Calculated properties

According to r²SCAN, In8As3Sb5 (space group C222) (-1.6% uniaxial strain along [100]) has a maximum first-shell bond length around arsenic of 3.164 Å and a mean transverse strain ε_trans of 0.415 %.

At the GGA-PBEsol level, HgInAs (space group C2/m, monoclinic) (+1.2% uniaxial strain along [001]) shows a maximum first-shell bond length around arsenic of 3.250 Å and a mean transverse strain ε_trans of -0.411 %.